Calculated properties

DFT (r2SCAN) predicts that cubic Co6Mn2C (Fm-3m) has a site moments (Mn) of 3.54 μB, a site moments (Co) of 1.23 μB and a site moments (C) of -0.11 μB.